| formula | symmetry | theory | result |
|---|---|---|---|
| Zr3NbAl12 | P4mm | r²SCAN | plasma frequency 3.77 eV; rms Fermi velocity 5.80 ×10⁵ m/s; resistivity times mean free path 23.1 ×10⁻¹⁶ Ω m²; lowest plasma frequency 2.67 eV; highest plasma frequency 4.21 eV; resistivity times mean free path along best axis 18.7 ×10⁻¹⁶ Ω m² |
| MgZrRh | P4/nmm | r²SCAN | electrons outside the atoms per formula unit 0.04 |
| BaAu2Zn2 | P4/nmm | r²SCAN | permittivity at 633 nm (ε1) -9.4; permittivity at 633 nm (ε2) 15 |
| Ca6TeSe5 | C2/m | r²SCAN+rVV10 | elastic constant (C44) 42.0 GPa; elastic constant (C55) 42.3 GPa; elastic constant (C66) 34.8 GPa; elastic constant (C15) -10.1 GPa; elastic constant (C25) 10.0 GPa; elastic constant (C35) -0.1 GPa |
| Ca10Bi3Sb3 | P-62m | r²SCAN+rVV10 | mean Bader basin volume (Ca) 17.1 Å³; mean Bader basin volume (Bi) 54.1 Å³; mean Bader basin volume (Sb) 52.9 Å³ |
| TaO(PO4) | P4/n | r²SCAN shifted to the HSE06 gap | onset of direct absorption at 1 per μm 6.01 eV; calculated onset above band gap 0.45 eV; onset of direct absorption at 10 per μm 6.12 eV; direct absorption at 589 nm 0.00 per μm; efficiency of an ideal solar cell 0.5 μm thick by direct absorption 0.0 % |
| SrB2S3O13 | Pnma | r²SCAN | nearest neighbours (B–O) 1.41 Å; nearest neighbours (S–O) 1.43 Å; nearest neighbours (Sr–O) 2.54 Å |
| Pb2PdF6 | Cmce | r²SCAN + SOC | valence spin splitting 0.00 meV; valence spin splitting coefficient α 0.00 eV Å; conduction spin splitting 0.00 meV; conduction spin splitting coefficient α 0.00 eV Å |